DFT results

At the LDA level, anatase hafnium dioxide (I4₁/amd) (remark: doubtful: it includes the strain energy of another functional's geometry) shows a relative energy vs. the Pbca polymorph of 63.45 meV per atom.